{"formula": "a-In–Ga–Zn–O with cation ratio In:Ga:Zn = 5:1:6", "case": "interstitial H (charge 0; as H on metal; nearest metals Zn at 1.8 Å, Zn at 1.9 Å, In at 2.1 Å, Zn at 2.1 Å and In at 3.2 Å)", "xc": "HSE06 on r²SCAN geometries", "remark": "not checked against measurements; a learned potential made the glass; the structure isn't a minimum in HSE06; this form is never the stable one in HSE06", "overall ESR hyperfine broadening from In, Ga and H nuclei (standard deviation σ) [mT]": 20.8, "root-mean-square width of the entire electron spin resonance spectrum arising from indium, gallium and hydrogen hyperfine interactions (neglecting the nucleus that broadens it most) [mT]": 15.4, "spin-density participation ratio normalised to a cell of about 160 atoms": 0.042}
{"formula": "amorphous InZnO_x (In/Zn = 1/5)", "case": "interstitial H (charge 0; as H on metal; nearest metals Zn at 1.7 Å, Zn at 2.2 Å, Zn at 2.6 Å, In at 2.6 Å and Zn at 2.6 Å)", "xc": "HSE06 on r²SCAN geometries", "remark": "not checked against measurements; a learned potential made the glass; this form is never the stable one in HSE06", "overall ESR hyperfine broadening from In, Ga and H nuclei (standard deviation σ) [mT]": 20.2, "root-mean-square width of the entire electron spin resonance spectrum arising from indium, gallium and hydrogen hyperfine interactions (neglecting the nucleus that broadens it most) [mT]": 9.7, "spin-density participation ratio normalised to a cell of about 150 atoms": 0.039}
{"formula": "a-InGaZnO4 at a low density of 5.53 g/cm³", "case": "O vacancy holding one H (charge 0; as H on metal; the missing O was bonded to 2 In and 1 Ga; nearest metals Ga at 1.7 Å, In at 2.6 Å, Ga at 2.9 Å, Zn at 3.2 Å and Ga at 3.5 Å)", "xc": "HSE06 on r²SCAN geometries", "remark": "not checked against measurements; a learned potential made the glass; it may ionize in a larger cell; this form is never the stable one in HSE06", "overall ESR hyperfine broadening from In, Ga and H nuclei (standard deviation σ) [mT]": 549.7, "root-mean-square width of the entire electron spin resonance spectrum arising from indium, gallium and hydrogen hyperfine interactions (neglecting the nucleus that broadens it most) [mT]": 38.9, "spin-density participation ratio normalised to a cell of about 170 atoms": 0.040}
{"formula": "amorphous InGaO_x (In/Ga = 1/2)", "case": "O vacancy (charge +1; the missing O was bonded to 3 Ga; nearest metals Ga at 1.8 Å, Ga at 2.0 Å, Ga at 2.2 Å, In at 3.3 Å and Ga at 3.4 Å)", "xc": "LAK on r²SCAN geometries", "remark": "not checked against measurements; a learned potential made the glass; this form is never the stable one in HSE06", "overall ESR hyperfine broadening from In, Ga and H nuclei (standard deviation σ) [mT]": 74.5, "root-mean-square width of the entire electron spin resonance spectrum arising from indium, gallium and hydrogen hyperfine interactions (neglecting the nucleus that broadens it most) [mT]": 35.0, "spin-density participation ratio normalised to a cell of about 180 atoms": 0.042}
{"formula": "a-In–Ga–Zn–O with cation ratio In:Ga:Zn = 1:3:2", "case": "O vacancy holding one H (charge 0; as H on metal; the missing O was bonded to 3 Ga; nearest metals Ga at 1.7 Å, Ga at 2.0 Å, Ga at 2.1 Å, Ga at 3.4 Å and Ga at 3.6 Å)", "xc": "HSE06 on r²SCAN geometries", "remark": "not checked against measurements; a learned potential made the glass; this form is never the stable one in HSE06", "overall ESR hyperfine broadening from In, Ga and H nuclei (standard deviation σ) [mT]": 78.7, "root-mean-square width of the entire electron spin resonance spectrum arising from indium, gallium and hydrogen hyperfine interactions (neglecting the nucleus that broadens it most) [mT]": 34.7, "spin-density participation ratio normalised to a cell of about 170 atoms": 0.040}
{"formula": "amorphous GaZnO_x (Ga/Zn = 1/5)", "case": "O vacancy (charge +1; the missing O was bonded to 2 Ga and 1 Zn; nearest metals Ga at 1.6 Å, Zn at 2.0 Å, Ga at 2.9 Å, Zn at 3.0 Å and Ga at 3.4 Å)", "xc": "LAK on r²SCAN geometries", "remark": "not checked against measurements; a learned potential made the glass; this form is never the stable one in HSE06", "overall ESR hyperfine broadening from In, Ga and H nuclei (standard deviation σ) [mT]": 79.3, "root-mean-square width of the entire electron spin resonance spectrum arising from indium, gallium and hydrogen hyperfine interactions (neglecting the nucleus that broadens it most) [mT]": 0.6, "spin-density participation ratio normalised to a cell of about 150 atoms": 0.046}
{"formula": "a-In–Ga–Zn–O with cation ratio In:Ga:Zn = 1:1:4", "case": "O vacancy (charge +1; the missing O was bonded to 1 In, 1 Ga and 2 Zn; nearest metals Ga at 1.8 Å, Zn at 2.2 Å, In at 2.5 Å, Zn at 2.6 Å and Zn at 3.2 Å)", "xc": "LAK on r²SCAN geometries", "remark": "not checked against measurements; a learned potential made the glass; this form is never the stable one in HSE06", "overall ESR hyperfine broadening from In, Ga and H nuclei (standard deviation σ) [mT]": 68.5, "root-mean-square width of the entire electron spin resonance spectrum arising from indium, gallium and hydrogen hyperfine interactions (neglecting the nucleus that broadens it most) [mT]": 5.7, "spin-density participation ratio normalised to a cell of about 160 atoms": 0.052}
{"formula": "amorphous In-Ga oxide (In:Ga = 1:5)", "case": "O vacancy (charge +1; the missing O was bonded to 1 In and 2 Ga; nearest metals Ga at 1.8 Å, In at 2.0 Å, Ga at 2.5 Å, Ga at 3.4 Å and Ga at 3.5 Å)", "xc": "DFT-r2SCAN", "remark": "not checked against measurements; a learned potential made the glass", "overall ESR hyperfine broadening from In, Ga and H nuclei (standard deviation σ) [mT]": 392.3, "root-mean-square width of the entire electron spin resonance spectrum arising from indium, gallium and hydrogen hyperfine interactions (neglecting the nucleus that broadens it most) [mT]": 25.0, "spin-density participation ratio normalised to a cell of about 180 atoms": 0.042}
{"formula": "amorphous GaZnO_x (Ga/Zn = 5/1)", "case": "O vacancy (charge +1; the missing O was bonded to 3 Ga; nearest metals Ga at 1.6 Å, Ga at 1.7 Å, Ga at 2.6 Å, Ga at 3.3 Å and Ga at 3.4 Å)", "xc": "HSE06 on r²SCAN geometries", "remark": "not checked against measurements; a learned potential made the glass; the structure isn't a minimum in HSE06; this form is never the stable one in HSE06", "overall ESR hyperfine broadening from In, Ga and H nuclei (standard deviation σ) [mT]": 49.2, "root-mean-square width of the entire electron spin resonance spectrum arising from indium, gallium and hydrogen hyperfine interactions (neglecting the nucleus that broadens it most) [mT]": 30.2, "spin-density participation ratio normalised to a cell of about 170 atoms": 0.042}
{"formula": "amorphous In-Ga-Zn oxide (In:Ga:Zn = 3:1:2)", "case": "O vacancy (charge +1; the missing O was bonded to 2 In and 1 Ga; nearest metals Ga at 1.7 Å, In at 2.2 Å, In at 2.4 Å, Ga at 3.2 Å and Zn at 3.4 Å)", "xc": "LAK on r²SCAN geometries", "remark": "not checked against measurements; a learned potential made the glass; it may ionize in a larger cell; this form is never the stable one in HSE06", "overall ESR hyperfine broadening from In, Ga and H nuclei (standard deviation σ) [mT]": 97.6, "root-mean-square width of the entire electron spin resonance spectrum arising from indium, gallium and hydrogen hyperfine interactions (neglecting the nucleus that broadens it most) [mT]": 51.7, "spin-density participation ratio normalised to a cell of about 170 atoms": 0.053}
{"formula": "non-crystalline Ga2O3", "case": "O vacancy (charge +1; the missing O was bonded to 3 Ga; nearest metals Ga at 1.9 Å, Ga at 2.2 Å, Ga at 2.6 Å, Ga at 2.7 Å and Ga at 2.9 Å)", "xc": "HSE06 on r²SCAN geometries", "remark": "not checked against measurements; a learned potential made the glass; this form is never the stable one in HSE06", "overall ESR hyperfine broadening from In, Ga and H nuclei (standard deviation σ) [mT]": 120.0, "root-mean-square width of the entire electron spin resonance spectrum arising from indium, gallium and hydrogen hyperfine interactions (neglecting the nucleus that broadens it most) [mT]": 6.1, "spin-density participation ratio normalised to a cell of about 180 atoms": 0.023}
{"formula": "amorphous In-Ga-Zn oxide (In:Ga:Zn = 5:1:3)", "case": "O vacancy (charge +1; the missing O was bonded to 3 In and 1 Zn; nearest metals Zn at 1.8 Å, In at 2.1 Å, In at 2.2 Å, In at 2.8 Å and Zn at 3.0 Å)", "xc": "HSE06 on r²SCAN geometries", "remark": "not checked against measurements; a learned potential made the glass; it may ionize in a larger cell; this form is never the stable one in HSE06", "overall ESR hyperfine broadening from In, Ga and H nuclei (standard deviation σ) [mT]": 181.2, "root-mean-square width of the entire electron spin resonance spectrum arising from indium, gallium and hydrogen hyperfine interactions (neglecting the nucleus that broadens it most) [mT]": 41.6, "spin-density participation ratio normalised to a cell of about 170 atoms": 0.081}
{"formula": "a-In–Ga–Zn–O with cation ratio In:Ga:Zn = 3:2:1", "case": "O vacancy (charge +1; the missing O was bonded to 1 In, 1 Ga and 1 Zn; nearest metals In at 2.2 Å, Ga at 2.5 Å, Zn at 2.6 Å, Zn at 2.7 Å and In at 3.4 Å)", "xc": "HSE06 on r²SCAN geometries", "remark": "not checked against measurements; a learned potential made the glass; it may ionize in a larger cell; this form is never the stable one in HSE06", "overall ESR hyperfine broadening from In, Ga and H nuclei (standard deviation σ) [mT]": 418.1, "root-mean-square width of the entire electron spin resonance spectrum arising from indium, gallium and hydrogen hyperfine interactions (neglecting the nucleus that broadens it most) [mT]": 68.8, "spin-density participation ratio normalised to a cell of about 170 atoms": 0.065}
{"formula": "a-In–Ga–Zn–O with cation ratio In:Ga:Zn = 3:1:1", "case": "O vacancy holding one H (charge 0; as H on metal; the missing O was bonded to 4 In; nearest metals In at 2.1 Å, In at 2.1 Å, In at 2.6 Å, In at 2.6 Å and In at 2.9 Å)", "xc": "DFT-r2SCAN", "remark": "not checked against measurements; a learned potential made the glass; it may ionize in a larger cell; this form is never the stable one in HSE06", "overall ESR hyperfine broadening from In, Ga and H nuclei (standard deviation σ) [mT]": 437.5, "root-mean-square width of the entire electron spin resonance spectrum arising from indium, gallium and hydrogen hyperfine interactions (neglecting the nucleus that broadens it most) [mT]": 59.9, "spin-density participation ratio normalised to a cell of about 170 atoms": 0.042}
{"formula": "amorphous InGaO_x (In/Ga = 3/1)", "case": "O vacancy (charge +1; the missing O was bonded to 2 In and 1 Ga; nearest metals Ga at 1.8 Å, In at 2.1 Å, In at 2.7 Å, In at 2.9 Å and In at 3.7 Å)", "xc": "HSE06 on r²SCAN geometries", "remark": "not checked against measurements; a learned potential made the glass; this form is never the stable one in HSE06", "overall ESR hyperfine broadening from In, Ga and H nuclei (standard deviation σ) [mT]": 81.5, "root-mean-square width of the entire electron spin resonance spectrum arising from indium, gallium and hydrogen hyperfine interactions (neglecting the nucleus that broadens it most) [mT]": 38.5, "spin-density participation ratio normalised to a cell of about 180 atoms": 0.035}
{"formula": "a-In–Ga–Zn–O with cation ratio In:Ga:Zn = 1:3:6", "case": "O vacancy (charge +1; the missing O was bonded to 1 Ga and 3 Zn; nearest metals Zn at 1.7 Å, Zn at 1.9 Å, Zn at 2.2 Å, Zn at 2.9 Å and Ga at 2.9 Å)", "xc": "LAK on r²SCAN geometries", "remark": "not checked against measurements; a learned potential made the glass; this form is never the stable one in HSE06", "overall ESR hyperfine broadening from In, Ga and H nuclei (standard deviation σ) [mT]": 3.5, "root-mean-square width of the entire electron spin resonance spectrum arising from indium, gallium and hydrogen hyperfine interactions (neglecting the nucleus that broadens it most) [mT]": 3.1, "spin-density participation ratio normalised to a cell of about 150 atoms": 0.083}
{"formula": "a-In–Ga–Zn–O with cation ratio In:Ga:Zn = 1:2:1", "case": "interstitial H (charge 0; as H on metal; nearest metals Zn at 1.7 Å, Ga at 2.3 Å, Ga at 2.6 Å, Ga at 2.9 Å and Ga at 3.0 Å)", "xc": "HSE06 on r²SCAN geometries", "remark": "not checked against measurements; a learned potential made the glass; this form is never the stable one in HSE06", "overall ESR hyperfine broadening from In, Ga and H nuclei (standard deviation σ) [mT]": 19.7, "root-mean-square width of the entire electron spin resonance spectrum arising from indium, gallium and hydrogen hyperfine interactions (neglecting the nucleus that broadens it most) [mT]": 3.7, "spin-density participation ratio normalised to a cell of about 170 atoms": 0.029}
{"formula": "amorphous In-Ga-Zn oxide (In:Ga:Zn = 1:4:1)", "case": "interstitial H (charge 0; as H on metal; nearest metals Zn at 1.7 Å, Zn at 1.8 Å, Ga at 2.9 Å, Ga at 3.0 Å and In at 3.1 Å)", "xc": "LAK on r²SCAN geometries", "remark": "not checked against measurements; a learned potential made the glass; the structure isn't a minimum in HSE06; this form is never the stable one in HSE06", "overall ESR hyperfine broadening from In, Ga and H nuclei (standard deviation σ) [mT]": 14.6, "root-mean-square width of the entire electron spin resonance spectrum arising from indium, gallium and hydrogen hyperfine interactions (neglecting the nucleus that broadens it most) [mT]": 5.5, "spin-density participation ratio normalised to a cell of about 170 atoms": 0.043}
{"formula": "amorphous GaZnO_x (Ga/Zn = 1/1)", "case": "O vacancy (charge +1; the missing O was bonded to 2 Ga and 2 Zn; nearest metals Ga at 1.9 Å, Zn at 1.9 Å, Zn at 2.5 Å, Zn at 3.0 Å and Ga at 3.1 Å)", "xc": "LAK on r²SCAN geometries", "remark": "not checked against measurements; a learned potential made the glass; this form is never the stable one in HSE06", "overall ESR hyperfine broadening from In, Ga and H nuclei (standard deviation σ) [mT]": 38.4, "root-mean-square width of the entire electron spin resonance spectrum arising from indium, gallium and hydrogen hyperfine interactions (neglecting the nucleus that broadens it most) [mT]": 6.5, "spin-density participation ratio normalised to a cell of about 160 atoms": 0.059}
{"formula": "amorphous InGaO_x (In/Ga = 1/1)", "case": "O vacancy holding one H (charge 0; with one electron trapped on metals)", "xc": "HSE06 on r²SCAN geometries", "remark": "not checked against measurements; a learned potential made the glass; such forms are almost never the stable ones; some sites may ionize in a larger cell", "standard deviation of the full EPR spectrum due to In, Ga and H hyperfine coupling, averaged over 5 sites [mT]": 528.7, "narrowest overall EPR linewidth (standard deviation) from In, Ga and H hyperfine interactions across 5 sites [mT]": 105.8, "rms width of the whole ESR spectrum from In, Ga and H hyperfine splittings (largest of 5 sites) [mT]": 857.9, "1σ variation in the total rms hyperfine broadening of the ESR spectrum by In, Ga and H nuclei over 5 sites [mT]": 313.0}
{"formula": "a-In–Ga–Zn–O with cation ratio In:Ga:Zn = 1:1:2", "case": "O vacancy (charge +1; the missing O was bonded to 1 In, 1 Ga and 2 Zn; nearest metals Zn at 1.9 Å, Zn at 1.9 Å, In at 2.2 Å, Ga at 2.9 Å and Ga at 3.6 Å)", "xc": "DFT-r2SCAN", "remark": "not checked against measurements; a learned potential made the glass; it may ionize in a larger cell; this form is never the stable one in HSE06", "overall ESR hyperfine broadening from In, Ga and H nuclei (standard deviation σ) [mT]": 26.4, "root-mean-square width of the entire electron spin resonance spectrum arising from indium, gallium and hydrogen hyperfine interactions (neglecting the nucleus that broadens it most) [mT]": 18.2, "spin-density participation ratio normalised to a cell of about 160 atoms": 0.074}
{"formula": "amorphous InZnO_x (In/Zn = 1/3)", "case": "interstitial H (charge 0; with a neutral H atom or a hole on O)", "xc": "LAK on r²SCAN geometries", "remark": "not checked against measurements; a learned potential made the glass; such forms are almost never the stable ones; some sites aren't minima in HSE06; most sites ionize in HSE06", "standard deviation of the full EPR spectrum due to In, Ga and H hyperfine coupling, averaged over 11 sites [mT]": 14.9, "narrowest overall EPR linewidth (standard deviation) from In, Ga and H hyperfine interactions across 11 sites [mT]": 9.6, "rms width of the whole ESR spectrum from In, Ga and H hyperfine splittings (largest of 11 sites) [mT]": 20.2, "1σ variation in the total rms hyperfine broadening of the ESR spectrum by In, Ga and H nuclei over 11 sites [mT]": 3.1}
{"formula": "amorphous In-Ga oxide (In:Ga = 2:1)", "case": "O vacancy (charge +1; the missing O was bonded to 2 In and 1 Ga; nearest metals Ga at 1.9 Å, In at 2.0 Å, In at 2.7 Å, In at 3.3 Å and In at 3.5 Å)", "xc": "LAK on r²SCAN geometries", "remark": "not checked against measurements; a learned potential made the glass; it may ionize in a larger cell; this form is never the stable one in HSE06", "overall ESR hyperfine broadening from In, Ga and H nuclei (standard deviation σ) [mT]": 105.8, "root-mean-square width of the entire electron spin resonance spectrum arising from indium, gallium and hydrogen hyperfine interactions (neglecting the nucleus that broadens it most) [mT]": 50.9, "spin-density participation ratio normalised to a cell of about 180 atoms": 0.053}
{"formula": "amorphous In-Ga-Zn oxide (In:Ga:Zn = 2:1:3)", "case": "O vacancy (charge +1; the missing O was bonded to 2 In, 1 Ga and 1 Zn; nearest metals Ga at 1.8 Å, In at 2.3 Å, In at 2.4 Å, Zn at 2.5 Å and Ga at 3.2 Å)", "xc": "HSE06 on r²SCAN geometries", "remark": "not checked against measurements; a learned potential made the glass; it may ionize in a larger cell; this form is never the stable one in HSE06", "overall ESR hyperfine broadening from In, Ga and H nuclei (standard deviation σ) [mT]": 76.0, "root-mean-square width of the entire electron spin resonance spectrum arising from indium, gallium and hydrogen hyperfine interactions (neglecting the nucleus that broadens it most) [mT]": 62.3, "spin-density participation ratio normalised to a cell of about 160 atoms": 0.083}
{"formula": "amorphous InZnO_x (In/Zn = 1/1)", "case": "O vacancy (charge +1; the missing O was bonded to 1 In and 3 Zn; nearest metals In at 1.8 Å, Zn at 1.9 Å, Zn at 2.2 Å, Zn at 2.6 Å and Zn at 3.3 Å)", "xc": "DFT-r2SCAN", "remark": "not checked against measurements; a learned potential made the glass; it may ionize in a larger cell; this form is never the stable one in HSE06", "overall ESR hyperfine broadening from In, Ga and H nuclei (standard deviation σ) [mT]": 364.7, "root-mean-square width of the entire electron spin resonance spectrum arising from indium, gallium and hydrogen hyperfine interactions (neglecting the nucleus that broadens it most) [mT]": 18.9, "spin-density participation ratio normalised to a cell of about 160 atoms": 0.058}